Simulation summary

According to DFT (r2SCAN), an In atom (with a share of the trapped electrons; neighbours O at 2.21, 2.24, 2.31 and 2.33 Å; nearest metal In at 3.16 Å; 3.2 Å from the defect) at interstitial H (charge -1; as a hydroxyl; nearest metals Zn at 2.2 Å, Zn at 2.4 Å, Zn at 2.5 Å, Zn at 2.5 Å and Zn at 2.6 Å) in amorphous In-Zn oxide (In:Zn = 1:2) (remark: a learned potential made the glass; it may ionize in a larger cell; metals trap two of the electrons, and in HSE06 such forms are almost never as stable as charge +1; includes a lasting rearrangement of the glass) has an additional s electron count in the atom's sphere compared with its defect-free value of 0.20.